Relaxed structures from a DFT study of these cases:
- bulk wurtzite Zn0.67Mg0.33O; ordered alloy with zigzag chains of the rarer cation, stress-free
- bulk NiAs-type WN; stress-free
- a shorted capacitor of wurtzite Zn0.67Mg0.33O (0001) between N-ended WN(0001) electrodes; 8 cation planes thick, ordered alloy with zigzag chains of the rarer cation, NiAs-type WN strained to fit the film, abrupt single-domain model

They can include metastable forms, forms that only their symmetry keeps from distorting, and reference structures, such as a clean host or a free molecule. Many lattices were held, and may come from another functional. Learned potentials proposed many of the starting structures, and made any amorphous part.

A periodic stack of film and electrode (8 Mg, 16 N, 24 O, 12 W and 16 Zn atoms), relaxed in r2SCAN+rVV10 with its third lattice vector free:
76
Lattice="5.6074 0 0 -2.8037 4.8578 0 0.7372 -2.0689 30.5056" pbc="T T T"
O 1.884 0.012 0.138
O 5.534 0.061 1.965
O 2.902 1.664 2.017
O 0.001 3.136 1.983
Mg 1.877 -0.005 2.329
Zn 1.876 3.248 2.466
Zn -0.917 1.616 2.678
O 1.87 -0.008 4.381
O 1.88 3.239 4.482
O -0.92 1.611 4.623
Mg 0.039 -0.029 5.073
Zn 2.77 1.595 5.059
Zn 0.017 3.281 5.067
O 0.051 -0.014 7.049
O 2.811 1.602 7.055
O 0.023 3.259 7.061
Zn -0.907 1.615 7.6
Zn 1.897 3.236 7.643
Mg 1.896 -0.001 7.684
O -0.915 1.601 9.605
O 1.887 3.237 9.633
O 1.869 -0.009 9.65
Mg 0.001 -0.005 10.239
Zn 2.827 1.615 10.213
Zn 0.012 3.218 10.214
O 0.033 -0.01 12.213
O 2.831 1.605 12.202
O 0.022 3.228 12.205
Mg 1.905 -0.01 12.799
Zn -0.912 1.612 12.809
Zn 1.892 3.221 12.798
O 1.892 0 14.763
O -0.911 1.603 14.796
O 1.893 3.23 14.789
Mg 0.034 -0.014 15.37
Zn 2.824 1.609 15.395
Zn 0.015 3.24 15.372
O 0.057 -0.026 17.33
O -0.002 3.249 17.348
O 2.833 1.616 17.384
Zn -0.876 1.597 17.945
Zn 1.876 3.258 17.946
Mg 1.885 -0.017 18.112
N 1.187 -1.206 19.921
N 4.013 -1.221 19.923
N -0.238 1.225 19.919
N 2.578 1.197 19.965
W -0.216 2.835 21.148
W 1.177 0.404 21.158
W 3.98 0.397 21.155
W 2.591 2.822 21.155
N -0.226 1.205 22.539
N 1.19 -1.205 22.562
N 3.981 -1.229 22.595
N 2.583 1.21 22.655
W -0.271 2.764 24.033
W 1.092 0.394 24.054
W 4.082 0.4 24.064
W 2.635 2.92 24.067
N 2.591 -0.402 25.465
N 1.196 2.035 25.492
N 3.978 2.018 25.533
N 5.392 -0.395 25.605
W -0.217 2.837 26.949
W 1.211 0.417 26.956
W 3.967 0.42 26.969
W 2.582 2.815 26.964
N 2.593 -0.414 28.149
N 5.394 -0.403 28.239
N 1.167 2.016 28.154
N 3.993 2.039 28.168
O -0.193 -0.416 29.632
Zn 0.791 1.245 30.444
O 2.631 1.175 30.381
Mg -2.044 2.792 30.436
Zn 3.508 -0.437 30.496
